| formula | system | theory | remark | stable charge q for E$_{F}$ at the VBM of monoclinic ZrO$_{2}$ [e] | stable charge state for a Fermi level at the conduction band bottom of monoclinic ZrO$_{2}$ [e] |
|---|---|---|---|---|---|
| an O vacancy near the interface of monoclinic ZrO2(001) on amorphous SiO2 | 3.5 Å into the monoclinic ZrO2 from interface 2, at a site bonded to 3 Zr | HSE06 | one site in one model; shallow levels aren't counted; the defect moves or rebonds away from this site; a nearby site is lower; a lower state of another sort isn't counted | 2 | 0.00 |